First-principles data

compound  symmetry  system  theory  result
rhombohedral Sr2SbI  No. 166  temperature: 900, bands: hse06, carriers: electrons, doping: 19  perturbation theory (r2SCAN)  electronic contribution to the dielectric constant as entered in AMSET 5.8
fluorite-type PtSn2 (331)  -  -  r2SCAN  surface energy per unit area 0.65 J/m^2
MgCd4Se5  I-4  -  r2SCAN's bands fitted to HSE06's (with spin-orbit coupling)  energy gap Eg of the band structure used, at the HSE06+SOC level 1.81 eV
triclinic AgMgBe2AlTe5  No. 1  -  DD-RSH-CAM with spin-orbit coupling  calculated difference between the lowest direct and fundamental band gaps (E_dir − Eg) in DD-RSH-CAM 0.31 eV
Li2NiIn2O5  C2/c  -  r2SCAN  average volume per atom 10.3 Å^3/atom
orthorhombic LuBiTe3  No. 70  -  r2SCAN  E_form -0.89 eV/atom
hexagonal Dy6Ga3Sn7  No. 174  -  r2SCAN  r2SCAN resistivity of a square wire of width 8 nm at 300 K 45.4 μΩ-cm
trigonal ThCuPSe  No. 156  -  HSE06  calculated direct gap Eg^dir 2.28 eV